DFT results

At the PET-MAD-S 1.6 (machine-learned potential) level, Ti8Al4CN3 (P-3m1) (-3% uniaxial strain along [1-100]) shows a volume of 13.1 Å3/atom. At the HSE06 level, In4Ga3P3As4 (R3m) (pressure: 4.5 GPa) shows a calculated smallest direct gap of 1.010 eV. According to r2SCAN, Ag2UF6 (P-62m) has a formation energy per atom of -2.77 eV/atom. At the OFR2 level, L12 PdCu3 (-1.5% uniaxial deformation along [110]) (remark: doubtful: the k-mesh, or the interpolation on it, may be too coarse) shows an electronic DOS in a window of about ±0.2 eV centered on the Fermi energy of 0.374 states/eV per atom and a mean Fermi speed of 6.976 10⁵ m/s. According to TASK, PbTe (P63/mmc) has a median of the optical transition energies of 3.370 eV. At the r2SCAN level, GeSi5 (P2/c) (+3% (001) biaxial strain, out-of-plane dimension fixed) shows a reciprocal of the direction-averaged inverse hole effective mass of 0.187 m0, a ΔE vs. the undeformed cell of 23.74 meV per atom and an average in-plane normal stress (+ tensile, − compressive) of 5.790 GPa. At the r²SCAN+rVV10 level, BaMg2Cd3 (P4/mmm) shows a volume of 25.1 Å3/atom. According to r2SCAN, CaSc2O4 (Fd-3m) has a K0 of 146 GPa. According to AM05, Fe6GeO8 (Fm-3m) (pressure: 6 GPa) has a magnetic moment of 0.80 μB per atom. At the PBEsol level, BeZnPb2As4 (Ama2) shows a configurational energy (I-42m ordering taken as zero) of 11.04 meV per atom. According to r2SCAN, CuZn2P2O8 (P-1) (remark: doubtful) has an average electron effective mass of 4.97 m0. At the PBEsol level, Co3PtCu4 (P2/m) (+0.8% isotropic strain within the (001) plane) shows an electronic DOS in a window of about ±0.2 eV centered on the Fermi energy of 0.980 states/eV per atom, a spin polarisation near the Fermi level of -62.97 %, a largest single-site spin moment (m_max) of 1.715 Bohr magnetons, a ΔE vs. the undeformed cell of 0.749 meV per atom and an average in-plane normal stress (+ tensile, − compressive) of 1.341 GPa. According to PBEsol, WTiIr2O8 (Cmm2) has a formation energy per atom of -1.77 eV/atom. According to PBEsol, Ag3AsS4 (Pmn21) has a calculated VBM–CBM gap of 0.27 eV. According to HSE06, anti-ThCr2Si2-type Dy2BiO2 has a magnetic moment of 2.04 μB per atom. According to PET-OMat-S (machine-learned potential), ordered BaMg0.5Hg0.5O2 (P2/m) has a volume of 24.2 Å3/atom. At the TPSS level, Al3SbAs2 (P-3m1) (ordered P3m1 structure with 33% unlike-atom pairs) shows a calculated VBM–CBM gap of 0.00 eV. According to SCAN, MnGa2Al6 (P-6) has an electronic DOS in a window of about ±0.4 eV centered on the Fermi energy of 0.345 states/eV per atom. At the r2SCAN level, PbSnMgTe3 (C2) shows a strong-absorption onset (α = 10 μm⁻¹) of 1.342 eV, a reflectance (589 nm) of 56.52 %, a 589 nm refractive index of 5.542, an extinction coefficient at 589 nm of 2.861, a 193 nm refractive index of 1.411 and an extinction coefficient at 193 nm of 1.971. At the HSE06+D3(BJ) level, C16H4F6P2O2 (P-1) shows a softest optical mode frequency at q = 0 (negative if unstable) of 30.50 cm^-1. At the WC level, MnCoNi2B4 (Pm) shows a magnetic moment of 0.05 μB per atom. According to PET-OMat-S (machine-learned potential), HfV6Mn2 (C2/m) has an arithmetic mean of the Voigt and Reuss shear moduli of 54.14 GPa, a Hill Young's modulus EH of 147.7 GPa, a Hill-averaged Poisson ratio of 0.364, a polycrystalline longitudinal sound velocity of 5.610 km/s, a polycrystalline shear wave velocity of 2.595 km/s and a Debye temperature from elastic constants of 364.3 K. According to r2SCAN, La2NiPtGa4Al8 (I4/mmm) has a volume of 18.4 Å3/atom. According to r2SCAN, FeCoGa (P3m1) has a magnetic moment of 1.13 μB per atom.